Simulation summary

1. Mn-Pt-Sn compound MnPt5Sn [P4/mmm]: r2SCAN meta-GGA permittivity at 633 nm (ε1) -4.7, permittivity at 633 nm (ε2) 30
2. ordered PdSn0.25Ge0.75 [Pm]: r2SCAN meta-GGA permittivity at 633 nm (ε1) -0.07, permittivity at 633 nm (ε2) 25
3. La-Ir-Sn compound La2IrSn2 [C2/m]: r2SCAN meta-GGA permittivity at 633 nm (ε1) 5.9, permittivity at 633 nm (ε2) 19
4. Sc4Ni3Pt2 [C2/m]: r2SCAN meta-GGA permittivity at 633 nm (ε1) 0.07, permittivity at 633 nm (ε2) 15
5. TiRuRhZn [P4mm]: r2SCAN meta-GGA permittivity at 633 nm (ε1) 9.5, permittivity at 633 nm (ε2) 27
6. YSb2 (yttrium antimonide) [Cmce]: r²SCAN+rVV10 permittivity at 633 nm (ε1) 2.5, permittivity at 633 nm (ε2) 13
7. Y2AlSb (yttrium aluminum antimonide) [Amm2]: r²SCAN+rVV10 permittivity at 633 nm (ε1) 5.7, permittivity at 633 nm (ε2) 11
8. Pd6AuIn [C2/m]: r2SCAN meta-GGA permittivity at 633 nm (ε1) -9.8, permittivity at 633 nm (ε2) 18